Simulation summary

compound  symmetry  system  theory  remark  result
(50-53) twin grain boundary in WC-structured TaN  -  -  r2SCAN  not checked against measurements; a lower structure may exist  grain boundary energy 2.756 J/m²; excess volume per area 0.54 Å
fluorinated MgO(111), with 13.1 F per nm²  -  reaction MgCl* + F* + HCl(g) → MgCl2* + HF(g) at a top Mg atom (originally bonded to 3 O and 3 F), in-plane supercell area: 1.22 nm2  RPBE//r2SCAN+rVV10  not checked against measurements; a state may be metastable  reaction energy of the ligand's uptake 1.07 eV
amorphous In-Ga-Zn-O (In:Ga:Zn = 1:1:2)  -  Zn atom (bonded to 5 O; to 4 O without the defect; 2.62 Å from the defect) at interstitial H (charge -1; as a hydroxyl; nearest metals Zn at 2.5 Å, Zn at 2.6 Å, Zn at 2.6 Å, Zn at 2.6 Å and In at 2.7 Å)  r2SCAN  not checked against measurements; a learned potential made the glass; it may ionize in a larger cell; metals trap two of the electrons, and in HSE06 such forms are almost never as stable as charge +1; includes a lasting rearrangement of the glass; without the cell's charged background, about 0.2 eV higher per unit of positive charge; with the core hole its sign may differ  initial-state Zn 1s binding-energy shift (relative to its element's mean in the defect-free film) -0.75 eV; initial-state Zn 1s binding-energy shift (relative to the same atom without the defect) -0.59 eV
In-Ga-O in the amorphous phase (In:Ga at. ratio 2:1)  -  In atom (bonded to 7 O; to 6 O without the defect; 2.71 Å from the defect) at an O vacancy holding two H (charge +2; as one H on metal and a hydroxyl; the missing O was bonded to 2 In and 2 Ga; nearest metals Ga at 1.9 Å, In at 2.2 Å, In at 2.3 Å, Ga at 3.3 Å and Ga at 3.5 Å)  HSE06 on r2SCAN geometries  such values missed their lab check, which had only other elements; a learned potential made the glass  quadrupole coupling C_Q of ¹¹⁵In 168 MHz
α-cristobalite SiO2(101) with 4.9 single silanols per nm²  -  surface O atom (bonded to H and Si, and to Al of the adsorbate; 0.1 Å below the adsorbate-free surface's top heavy atom) beside the adsorbed product of the step O-AlEt2* + O3 → O-AlEt(CH2CH2-OOOH)* (earlier: AlEt3 monomer binds at O-H and loses Et as C2H6), coverage 0.61 per nm²  PBEsol ΔSCF on r2SCAN+rVV10 geometries  its lab check passed, but had no case like this; the product may have lower forms  core-level O 1s binding energy (from the vacuum level of the adsorbate-free surface, calibrated to one measured line) 539.69 eV; core-level O 1s binding-energy shift (relative to the substrate's own line) 1.75 eV
Sr-substituted polar orthorhombic Hf0.5Zr0.5O2 with Sr on 6.25% of cation sites and 3.12% of the O sites vacant to compensate it  -  (001) thin film, in-plane biaxial strain -2%, one Hf15Zr15Sr2O62 quasirandom supercell, homogeneous ferroelectric switching along the Pbcm path in which O²⁻ penetrates the cation planes  LDA  not checked against measurements  switching barrier 113.4 meV per formula unit; energy of the reversed state relative to the start, with the dopants left in place 0.2 meV per formula unit; spontaneous polarization (half the charge switched along c) 62.3 μC/cm²
N_O near the a-Al2O3/a-InGa3Zn2O8 interface  -  at a depth of 6.3 Å in amorphous InGa3Zn2O8 from interface 1  TASK  one site in one model; a metastable level in HSE06; the same calculation in HSE06 missed its lab check  transition level above valence band of amorphous InGa3Zn2O8 (+1/0) 1.04 eV; transition level above valence band of amorphous InGa3Zn2O8 (0/-1) 1.31 eV
Sb-substituted Si3Ge (P-4m2, 1.04% of Si atoms replaced, dopant density 3.8×10²⁰ cm⁻³)  -  ordered alloy, charge-neutral dopants repeated periodically, Si_2Ge_2-coordinated site, cell at the pristine-host r2SCAN lattice, site symmetry mm2 (C2v), spin-orbit omitted  TASK on r2SCAN geometries  not checked against measurements; another form is close in energy, and other methods may prefer it  band velocity relative to the undoped band's (corrected for the array's band folding, at the Fermi surface) 1; spectral weight kept by the unfolded band (at the Fermi surface) 99 %; share of the band on Sb (at the Fermi surface) 2.5 %; share of the band on the replaced atom before doping (at the Fermi surface) 0.7 %
bulk self-diffusion of tungsten  -  -  PBEsol  the same calculation in r2SCAN missed its lab check  formation energy of the W vacancy 3.39 eV; formation energy of the W self-interstitial 10.66 eV
ZnO  -  Cu(Zn)-Si(Zn), charge +2, spin 1/2, about C1 symmetry, nucleus: O with 4 Zn at 1.96 to 1.98 Å, 4.88 Å from the atom with the most spin  HSE06  -  isotropic ¹⁷O hyperfine coupling a -1.31 MHz; axial ¹⁷O hyperfine coupling b (A∥ = a + 2b) -0.62 MHz; quadrupole coupling eQVzz/h of ¹⁷O -0.25 MHz; field-gradient asymmetry η 0.31; net spin on the atom (in its Voronoi cell) 0.003 electrons; net p spin on the atom (in its PAW sphere) 0.003 electrons
reaction 5/3 Ni2Al3(s) + NiCl2(g) → 2/3 AlCl3(s) + 13/3 NiAl(s)  -  -  RPBE//rev-vdW-DF2  this method missed its lab check, putting depositions too far uphill  electronic reaction energy -3.49 eV; reaction free energy with each gas at 1 bar (200 °C) -2.56 eV; reaction free energy with each gas at 1 bar (300 °C) -2.38 eV; reaction free energy with each gas at 1 bar (400 °C) -2.20 eV
RhSi  #62  point defect Ru(i)  RPBE on r2SCAN geometries  not checked against measurements; it pushes an atom of Rh off its site  solution energy (against bulk Ru) 2.85 eV
single Ir adatom on bare C54-TiSi2(001)  -  reactive adsorption included  r2SCAN+rVV10  this method missed its lab check; may include a change of the surface itself; it reacts with the surface, and a lower structure may well be missing; the thin slab distorts; the surface is metastable, as it has a lower form  binding energy against the free atom (positive if bound) 9.65 eV
α-Al2O3  #167  N(O)-Cu(i), charge +1, spin 1/2, about C1 symmetry, nucleus: O with 4 Al at 1.91 to 2.08 Å and 1 Cu at 1.96 Å, 1.96 Å from the atom with the most spin  r2SCAN on HSE06 geometries  in a test radical the isotropic part was over 25% off the all-electron value  isotropic ¹⁷O hyperfine coupling a -31.8 MHz; axial ¹⁷O hyperfine coupling b (A∥ = a + 2b) -11.1 MHz
Nb  #229  free-standing (110) slab, 0.7 nm thick,, 3-atomic-layer slab, ordered O adsorption on the top side at a coverage of 6.4 × 10¹⁴ atoms/cm²  PBEsol on rescaled r2SCAN geometries  this method missed its lab check on elements' work functions  work function (mean of the top and bottom faces) 4.73 eV
Ti2AlN  P63/mmc  interstitial Mn  r2SCAN  -  magnetic moment of Mn 2.71 μB; relaxation volume 11.2 Å³; shortest Mn-Al distance 2.25 Å; shortest Mn-Ti distance 2.56 Å